First-principles data

formula	symmetry	functional	formation enthalpy [eV atom⁻¹]
CuRh2Ta	Pmmm	MACE-MPA-0 (machine-learned potential)	-0.4
Tl3Y2LaSe6	C2/m	SevenNet-l3i5 (machine-learned potential)	-1.4